DFT results

## BaLu₂O₄ (space group Cmcm)
r²SCAN results
formation energy: -3.5 eV/atom

## Ti₃NbC₄ (space group Cmmm)
r2SCAN+rVV10 results
formation energy: -1.0 eV/atom